Calculated properties

Crystal, Symmetry, Case, Method, Remark, Result
NiPt₂Fe, Pmmm, -, PBEsol, -, Poisson's ratio (Hill average) 0.309; longitudinal speed of sound in a polycrystal 4.871 km/s; transverse speed of sound in a polycrystal 2.558 km/s; elastic Debye temperature 361.3 K
RhCo2, P-3m1, "(10-10) surface, 4.5 Å film", PBE, -, mean distance to the nearest neighbour 2.423 Å; distance between the film's outermost nuclei 3.292 Å; shortest distance between two atoms 2.367 Å
ordered Sn₀.₅Ge₀.₅, P6₃mc, "(101̄0) facet, 7.5 Å layer with hydrogen surface passivation", PBEsol, -, ionization energy 4.50 eV
CoMoTi, Ima2, -, PBEsol, without LO-TO splitting, top optical phonon 353 cm-1
ordered In₀.₇₅Ga₀.₂₅As, R3m, "Hg at the Ga position (Hg(Ga)), substituted fraction x = 1/4", PET-OMat-S (machine-learned potential), -, substitution energy 1.03 eV
CuC₂N₂S₂, -, ultrathin sheet, RPBE, -, density of states within about 0.4 eV of the Fermi level 0.252 states/eV per atom
Ge3Si3N8, P-6, "C substituting for N (next to 3 Si), 1 in 16", PBEsol, -, calculated widest gap near the Fermi level 1.627 eV; calculated gap between filled and empty levels 0.341 eV
ordered HfSi₀.₅Ge₀.₅O₄, Cmmm, -, MACE-MPA-0 (machine-learned potential), -, bulk modulus 212 GPa